Simulation summary

| Formula | Space group | Method | Computed band gap [eV] |
|---|---|---|---|
| AsN₄S₄F₅ | P2₁/m | HSE | 2.19 |